DFT results

When an In atom (neighbours O at 2.08, 2.11, 2.27 and 2.39 Å; nearest metal Ga at 3.07 Å; 2.01 Å from the defect) with the most spin in its sphere at an O vacancy (charge +1; the missing O was bonded to 3 In and 1 Ga; nearest metals In at 2.0 Å, In at 2.3 Å, In at 2.5 Å, Ga at 2.7 Å and Zn at 3.5 Å) in low-density amorphous InGaZnO4 (4.75 g/cm³) is calculated with r2SCAN (remark: not checked against measurements; a learned potential made the glass; this method's Ga and In couplings were 30 to 70% too small in two measured radicals; the isotropic part lacks core polarization; this form is never the stable one in HSE06), the isotropic ¹¹⁵In hyperfine coupling is 3719 MHz, the principal ¹¹⁵In hyperfine value (smallest in size) is 3644 MHz, the principal ¹¹⁵In hyperfine value (middle in size) is 3649 MHz and the principal ¹¹⁵In hyperfine value (largest in size) is 3865 MHz.
We ran r2SCAN on an In atom (neighbours O at 2.06, 2.08 and 2.08 Å; nearest metal Zn at 3.07 Å; 1.89 Å from the defect) with the most spin in its sphere at an O vacancy holding one H (charge 0; as H on metal; the missing O was bonded to 2 In and 2 Zn; nearest metals In at 1.9 Å, In at 2.2 Å, Zn at 2.3 Å, Zn at 2.5 Å and In at 3.5 Å) in In-Ga-Zn oxide (amorphous, 1:1:4 metal atomic ratio) (remark: not checked against measurements; a learned potential made the glass; it may ionize in a larger cell; this method's Ga and In couplings were 30 to 70% too small in two measured radicals; the isotropic part lacks core polarization; this form is never the stable one in HSE06) and found that its isotropic ¹¹⁵In hyperfine coupling is 2350 MHz, its principal ¹¹⁵In hyperfine value (smallest in size) is 2270 MHz, its principal ¹¹⁵In hyperfine value (middle in size) is 2277 MHz and its principal ¹¹⁵In hyperfine value (largest in size) is 2504 MHz.